When LaNb2O8Y (P2, #3) (biaxial ε_∥ = -0.75%, (100) plane) is calculated with DFT (r2SCAN), the hole mass (harmonic mean over directions) is 1.923 m_e, the energy relative to the unstrained cell is 1.339 meV/atom and the mean in-plane stress, positive in tension is -1.930 GPa. We ran PW91 on AlBN2 (Cm, #8) (biaxial ε_∥ = +0.5%, (001) plane) and found that its energy relative to the unstrained cell is 0.732 meV/atom and its mean in-plane stress, positive in tension is 2.584 GPa. When O6PbSc2Zr (P21/c, #14) is calculated with BLYP, the theoretical band gap is 0.7 eV. When Ca2O3Zn (Immm, #71) is calculated with rigid-ion Morse (force field), the volume is 12 Å³ per atom.